DFT results

[N12] Sc3PdCu8 [P3m1], neutral point defect Pd_Sc (next to 12 Cu and 4 Sc), 36-atom cell: mean density of states in a window of roughly ±0.4 eV centred on E_F = 0.602 states/eV per atom
[AM05] Ca2Cu2Ga, slab model of the (100) surface, about 8 Å thick, with Mg for the outermost Ca: electron work function = 3.9 eV
[GAM] Y5Bi4Te [I4/m] (remark: doubtful: it includes the strain energy of another functional's geometry): heat of formation = -0.4 eV per atom
[HSE] Nb2Te3 [C2/m], (100) surface, 6.2 Å film (remark: doubtful: it includes the strain energy of another functional's geometry): specific surface energy = 0.0 J m-2
[r²SCAN] Cu2ZrSTe2 [C2/m]: atomic volume = 24 Å^3/atom
[r²SCAN+rVV10] W2CrSe4Te2 [P3m1], neutral point defect Te_W (site 2 of 2), 36-atom cell (remark: doubtful: the moment doesn't fit the electron count, so bands are partly filled on this k-mesh): M_tot per cell = 9.625 μB, maximum site-projected spin moment = 3.073 μB
[r²SCAN+D3(BJ)+SOC] NbW7 [R-3m], neutral W-on-Nb antisite, 32-atom cell: mean density of states in a window of roughly ±0.4 eV centred on E_F = 0.366 states/eV per atom
[mBEEF] V5Cr4 [I4/mmm], (110) surface, 12.3 Å film (remark: doubtful: it includes the strain energy of another functional's geometry): specific surface energy = 2.9 J m-2
[r²SCAN] Cs5AuAs2 [R-3m], (11-20) surface, 6.1 Å film: CBM depth below vacuum = 1.1 eV
[HSE] Cs2HgSnTe4 [I-42m]: a = 9.275 Å, lattice parameter c = 7.630 Å, theoretical density = 5.543 g/cm³, average nearest-neighbor distance = 3.048 Å, shortest interatomic distance d_min = 2.771 Å
[r²SCAN+rVV10] Hf3Sn2S5Se5 [P3m1]: a = 3.710 Å, lattice parameter c = 30.39 Å
[r²SCAN] Zr2Ti3Ni2 [C2/m], Au substituting for Ni, 1 in 8: a = 10.24 Å, unit-cell parameter b = 4.014 Å, lattice parameter c = 6.669 Å, average distance from the dopant site to its 10 nearest neighbors = 2.803 Å, ΔV/V (per-atom volumes) = 1.584 %